Computed values

formula	system	theory	remark	ETS − EIS, with the adsorbed reactant as initial state [eV]	activation barrier for the back reaction starting from separately adsorbed products [eV]
reaction HI* → H* + I* on Ru(0001) precovered with 1.3 dmbd per nm²	1.59 nm² cell, dmbd: 2,3-dimethylbutadiene	rev-vdW-DF2	this method missed its lab check on clean surfaces' barriers	0.16	2.49